compound	system	functional	remark	energy change on moving the solute from a substitutional site in bulk Al to the segregation site [eV]
Mg at the Σ19 (331)[1-10] symmetric tilt grain boundary in fcc Al	substituting on the most open Al site, one solute atom per 0.87 nm²	r²SCAN	this method missed its lab check	-0.26